Computed values

The Y-Y pair (Y<sub>Al</sub>–Y<sub>Al</sub>) in α-alumina (charge +1, spin 1/2, about C1 symmetry, nucleus: O with 4 Al at 1.86 to 1.99 Å, 2.57 Å from the atom with the most spin) was studied in r2SCAN on HSE06 geometries (remark: in a test radical the isotropic part was over 25% off the all-electron value), where its isotropic ¹⁷O hyperfine coupling a equals -9.07 MHz and its axial ¹⁷O hyperfine coupling b (A∥ = a + 2b) equals -10.7 MHz.

A substitutional Pb impurity at the Hf site (Pb<sub>Hf</sub>) in baddeleyite-type hafnium oxide (charge +1, spin 1/2, about C1 symmetry, nucleus: O with 3 Hf at 2.04 to 2.16 Å, 2.66 Å from the atom with the most spin) was studied in r2SCAN on HSE06 geometries (remark: in a test radical the isotropic part was over 25% off the all-electron value), where its isotropic ¹⁷O hyperfine coupling a equals -14.9 MHz and its axial ¹⁷O hyperfine coupling b (A∥ = a + 2b) equals -14.8 MHz.